| compound | symmetry | theory | result |
|---|---|---|---|
| AlBa3Si2 | P21/c, No. 14 | r²SCAN | Al–Si nearest-neighbor distance 2.42 Å; Ba–Si nearest-neighbor distance 3.23 Å |
| C4H4O2N2 | P21/c, No. 14 | r²SCAN+rVV10 | C–H nearest-neighbor distance 1.08 Å; O–N nearest-neighbor distance 1.29 Å |
| TmIr | Pm-3m | r²SCAN | Tm–Ir nearest-neighbor distance 2.90 Å |
| CrMgNa2H6 | P4/mmm, No. 123 | r²SCAN | Cr–H nearest-neighbor distance 1.77 Å; Mg–H nearest-neighbor distance 1.89 Å; Na–H nearest-neighbor distance 2.58 Å |
| Tl3MgNi2F9 | P-3m1 | r²SCAN+U | Mg–F nearest-neighbor distance 2.03 Å; Ni–F nearest-neighbor distance 2.05 Å; Tl–F nearest-neighbor distance 2.87 Å |
| AuPdRhLa | Pmmm, No. 47 | r²SCAN | La–Rh nearest-neighbor distance 2.90 Å; Pd–Au nearest-neighbor distance 2.90 Å |
| ZnPdSc2 | P4/mmm, No. 123 | r²SCAN | Sc–Pd nearest-neighbor distance 2.85 Å; Sc–Zn nearest-neighbor distance 2.88 Å |
| RuMnSr2O6 | I4/m, No. 87 | r²SCAN+U | Mn–O nearest-neighbor distance 1.91 Å; Ru–O nearest-neighbor distance 1.95 Å; Sr–O nearest-neighbor distance 2.60 Å |
| TiVMn2 | P4/mmm | r²SCAN | V–Mn nearest-neighbor distance 2.55 Å; Ti–Mn nearest-neighbor distance 2.64 Å |
| Co5SrAs3 | Cmcm, No. 63 | r²SCAN | Co–As nearest-neighbor distance 2.29 Å; nearest-neighbour Co–Co distance 2.39 Å; Sr–As nearest-neighbor distance 3.13 Å |
| Sn3Ru2NiMg3 | P-62m, No. 189 | r²SCAN | Mg–Ni nearest-neighbor distance 2.55 Å; Mg–Ru nearest-neighbor distance 2.74 Å; Ni–Sn nearest-neighbor distance 2.78 Å |
| Ba2SeF2 | Fddd, No. 70 | r²SCAN+rVV10 | Ba–F nearest-neighbor distance 2.57 Å; Ba–Se nearest-neighbor distance 3.21 Å |
| C7H8CuIN2O | P-1, No. 2 | r²SCAN+rVV10 | H–O nearest-neighbor distance 0.99 Å; H–C nearest-neighbor distance 1.08 Å; N–C nearest-neighbor distance 1.29 Å; nearest-neighbour C–C distance 1.38 Å; N–Cu nearest-neighbor distance 1.98 Å; H–I nearest-neighbor distance 2.42 Å |
| La4Mg3Ni | P4/mmm | r²SCAN | La–Ni nearest-neighbor distance 3.10 Å; La–Mg nearest-neighbor distance 3.42 Å |
| BaPd2Sn5 | Immm | r²SCAN | Pd–Sn nearest-neighbor distance 2.65 Å; Ba–Sn nearest-neighbor distance 3.71 Å |
| PdRh3Ba2Sb4 | P-4m2, No. 115 | r²SCAN | Rh–Sb nearest-neighbor distance 2.67 Å; Pd–Sb nearest-neighbor distance 2.70 Å; Ba–Rh nearest-neighbor distance 3.52 Å |
| V3SIBr6 | Cm, No. 8 | r²SCAN+U+rVV10 | V–S nearest-neighbor distance 2.34 Å; V–Br nearest-neighbor distance 2.52 Å; V–I nearest-neighbor distance 2.82 Å |
| Ir2LaGe4 | Pnma, No. 62 | r²SCAN | Ir–Ge nearest-neighbor distance 2.53 Å; La–Ge nearest-neighbor distance 3.01 Å |
| YScMg | P4/nmm | r²SCAN | nearest-neighbour Mg–Mg distance 3.11 Å; nearest-neighbour Sc–Sc distance 3.31 Å; Y–Mg nearest-neighbor distance 3.41 Å |
| InCe3K3Se8 | R-3m, No. 166 | r²SCAN+rVV10 | In–Se nearest-neighbor distance 2.83 Å; Ce–Se nearest-neighbor distance 2.93 Å; K–Se nearest-neighbor distance 3.29 Å |
| C10H22O4SeSn2 | P-1, No. 2 | r²SCAN+rVV10 | H–C nearest-neighbor distance 1.09 Å; C–O nearest-neighbor distance 1.25 Å; C–Se nearest-neighbor distance 1.94 Å; Sn–C nearest-neighbor distance 2.13 Å |
| V2Ti2Li3O8 | C2/m, No. 12 | r²SCAN+U | V–O nearest-neighbor distance 1.97 Å; Ti–O nearest-neighbor distance 1.98 Å; Li–O nearest-neighbor distance 2.07 Å |
| Ru3Zr2Y | P4/mmm, No. 123 | r²SCAN | Zr–Ru nearest-neighbor distance 2.78 Å; Y–Ru nearest-neighbor distance 2.97 Å |
| BiPu3H3 | Pm-3n, No. 223 | r²SCAN | Pu–H nearest-neighbor distance 2.25 Å; Pu–Bi nearest-neighbor distance 3.57 Å |